Calculated properties

BEEF-vdW run on tetragonal Au9PdPt2 [P4/mmm, #123], Cu_Au center (site 2 of 4), 1 of 18 replaced finished: D(E) averaged from about 0.4 eV below to about 0.4 eV above EF = 0.412 states/eV per atom